Simulation summary

Ba₃KO₁₆SbSn₅ in P2₁/m, No. 11 (temperature: 300) was studied in DFT-r2SCAN, where its c-axis κ_lat at room temperature from first-principles Boltzmann transport (r²SCAN) equals 5.09 W/mK.
Within DFT-r2SCAN, In₂Li in Immm, No. 71 is found to have a calculated Eg of 0.00 eV.
Mg2Al2Ta2O9 in P-3c1 (temperature: 300, mass of: Ta, mass: 26.0) was studied in Boltzmann equation in r2SCAN, with Ta's mass set to 26, where its average lattice thermal conductivity at room temperature (BTE, r2SCAN) with the atomic mass of one element changed equals 10.80 W/mK, its lattice thermal conductivity along the most conductive direction at room temperature (BTE, r2SCAN, atomic mass of one element changed) equals 12.98 W/mK, its r2SCAN BTE phonon thermal conductivity κph in the direction of poorest heat conduction at room temperature, with one element assigned a different mass equals 9.71 W/mK, its ratio of maximum to minimum directional lattice thermal conductivity at room temperature from the Boltzmann transport equation with r2SCAN and an altered atomic mass for one element equals 1.34, its isotopically pure average lattice thermal conductivity at room temperature (r2SCAN, BTE, one element's mass changed) equals 10.94 W/mK and its mean fractional linewidth ⟨Γ/ω⟩ at room temperature from the phonon BTE (r2SCAN, one element assigned a different mass) equals 1.34 %.
Within DFT-r2SCAN, N₄P₂Pb in Ama2, No. 40 is found to have a shear modulus of 85 GPa.
Within DFT-r2SCAN, AlAu₂InTe₄ in I222, No. 23 is found to have a shear modulus of 10 GPa and an elastic modulus of 25 GPa.
Within DFT-r2SCAN, CaIn₄Nb₅ in P4/mmm, No. 123 is found to have a net spin moment of 0.00 μB per atom.
Zr2H3Se in P-3m1 was studied in r2SCAN with the coupling to phonons, where its electronic specific heat coefficient γ calculated with r2SCAN equals 4.80 mJ/(mol K²).
Within a learned potential, Reuss's bound at 300 K, on a structure that the potential relaxed and DFT didn't, Ge₆Pd₂₀Pm₃ in Fm3̄m, No. 225 is found to have a KR (300 K, MLIP) of 150.8 GPa.
A (001)-oriented surface of LiSTl in P4/nmm, No. 129 was studied in DFT-PBEsol, where its E_vac − E_VBM equals 4.19 eV.
MoTc₂ in P3̄m1, No. 164 was studied in r2SCAN+rVV10, where its shear modulus equals 120 GPa and its elastic modulus equals 318 GPa.
Cs₂SeTe₂ in Cc, No. 9 was studied in DFT-PBEsol, where its shear modulus equals 8 GPa and its elastic modulus equals 21 GPa.
BaFe₂N₂ in C2/c, No. 15 was studied in DFT-r2SCAN, where its net spin moment equals 0.00 μB per atom.
silicon dioxide in P4₂/nmc, No. 137 was studied in DFT-r2SCAN, where its bulk modulus K equals 209 GPa. When SiO2 (amorphous, fused silica) is measured, the bulk modulus is 37 GPa (approximate value).
O₆ReTc in Fm3̄m, No. 225 was studied in DFT-r2SCAN, where its formation energy from the elements equals -1.63 eV per atom.
Within DFT-HSE06, CuGaGe2Te6 in C222 is found to have a volume per atom of 31.0 Å^3/atom.
Bi₃In₄ in I4̄3d, No. 220 was studied in DFT-r2SCAN, where its volume per atom equals 29.7 Å^3/atom.
tin(IV) selenide in R3̄m, No. 166 (carriers: electrons) was studied in DFT-HSE06, where its HSE06 conduction-band effective mass in the light-mass direction equals 0.30 m0, its largest principal electron effective mass (HSE06) equals 0.46 m0, its assured conduction-band density of states effective mass at the HSE06 level equals 0.76 m0, its HSE06 Fermi surface complexity factor for electrons equals 3.4, its assured Fermi surface complexity factor for electrons from HSE06 equals 3.4 and its minimum direct CB1–CB2 splitting near the CBM (HSE06, up to 5 eV) equals 3.48 eV.
Within DFT-r2SCAN, C₂GaHf₄In in R3m, No. 160 is found to have a bulk modulus K of 143 GPa.
Within r2SCAN+rVV10, a (010)-oriented surface of PbS₈SrTi₂Tl₄ in P2, No. 3 is found to have a γ_surf of 0.35 J m⁻².
Within DFT-r2SCAN, Ag₃NaSe₈Si₂Zn₂ in P4̄, No. 81 is found to have a formation energy from the elements of -0.59 eV per atom.
LaO₅SrV in P2₁/c, No. 14 was studied in DFT-r2SCAN, where its formation energy from the elements equals -3.29 eV per atom.
Within DFT-r2SCAN, HfMo3O8 in P3m1 is found to have a volume per atom of 11.5 Å^3/atom.
Within DFT-r2SCAN, a (331)-oriented surface of AlMgPt₆ in Fm3̄m, No. 225 is found to have a γ_surf of 1.94 J m⁻².
TlIn3P4 in P-43m was studied in r2SCAN+rVV10, where its formation energy from the elements equals -0.22 eV per atom.